tetragonal Y2TaPt9 [P4/mmm, no. 123] was studied in r2SCAN, where its CIELAB lightness equals 82, its colour parameter a* equals -2, its CIELAB b* equals -1 and its CIELAB chroma C* equals 2.
rhombohedral Ba2PdCu [R3m, no. 160] was studied in r2SCAN+rVV10, where its hyperbolic window width equals 0.00 eV and its mean imaginary part of the interband dielectric function from 800 to 2500 nm equals 17.
trigonal TlCrGe2Cl8 [P-3, no. 147] was studied in r2SCAN+U+rVV10, where its saturation magnetisation μ_0M_s equals 0.12 T.
Within r2SCAN, hexagonal MgCuSn [P63mc, no. 186] is found to have a bulk resistivity times mean free path along the axis where the product is largest of 10.9 ×10⁻¹⁶ Ω m².